Calculated properties

Within GGA-PBEsol, the (110) face of griceite (LiF) (4.3 Å film) is found to have an average nearest-neighbour interatomic distance of 1.945 Å, a film thickness t from the outermost nuclear positions of 2.759 Å and a shortest interatomic contact of 1.913 Å. The (110) face of MoNiSi (F-43m, no. 216) (9.9 Å film) was studied in GGA-PBE, where its average nearest-neighbour interatomic distance equals 2.379 Å, its film thickness t from the outermost nuclear positions equals 7.967 Å and its shortest interatomic contact equals 2.329 Å.